Computed values

[DFT-PBEsol] Y2Rh2Au(101) surface [P4/mbm], 10.1 Å film: surface energy γ = 1.50 J m⁻²